DFT results

Formula, Space group, System, Theory, Result
cubic Fe4Co3Pd, Im-3m, shear strain of +2.4% between the [001] and [110] directions, LDA, electronic DOS in a window of about ±0.2 eV centered on the Fermi energy 1.108 states/eV per atom; spin polarization near EF -72.72 %; largest on-site spin moment 2.695 μ_B; E(ε) − E(0) 2.806 meV/atom; shear component of the stress tensor 3.385 GPa
tetragonal CaSrGe2O6, P4/mmm, -, rigid-ion Morse (force field), elastic constant C44 154.7 GPa
monoclinic LaAu3SiAl, P2/m, "ε = -4.5% along [100], all other strain components zero", PBEsol, calculated bandgap 0.00 eV
rhombohedral TaNb6C7, R-3m, +1% [11-20] uniaxial strain, PBE, cell length c 54.24 Å; density 8.614 g/cm3; avg. NN distance rNN 2.235 Å; shortest Ta–neighbor distance in the first coordination shell 2.228 Å; longest Ta–neighbour distance in the first coordination sphere 2.238 Å; average strain perpendicular to the loading direction -0.247 %